HSE06 predicts that C on O's site in amorphous La2O3 (remark: this method missed its lab check; a learned potential made the glass) has a standard deviation over sites of the vertical level above valence band (charge -2 to -1) of 0.12 eV.

HSE06 gives the N vacancy in a-Al<sub>50</sub>N<sub>50</sub> (mean across sites, Fermi energy at the valence band edge, with molecular N<sub>2</sub> as the reference state) (remark: this method failed its lab check in oxides; a learned potential made the glass; the carrier often lies away from the defect) a formation energy (charge -1) of 6.77 eV.

r²SCAN+rVV10 predicts that a-Ta<sub>2</sub>O<sub>5</sub>-Y<sub>2</sub>O<sub>3</sub>-TiO<sub>2</sub> (molar ratio 55.7:33:11.3) (remark: a learned potential made the glass) has a Cahill-Pohl minimum thermal conductivity at 300 K of 0.83 W/(m K), a Cahill-Pohl minimum thermal conductivity at high temperature of 0.91 W/(m K), a longitudinal speed of sound of 4.54 km/s and a transverse speed of sound of 2.30 km/s.

r²SCAN+rVV10 predicts that a-Si<sub>0.65</sub>Ca<sub>0.24</sub>Al<sub>0.11</sub>O<sub>0.91</sub>N<sub>0.53</sub> (remark: a learned potential made the glass; this method failed its lab check; its conductivities tend to be low) has a Allen-Feldman thermal conductivity (600 K) of 1.21 W/(m K).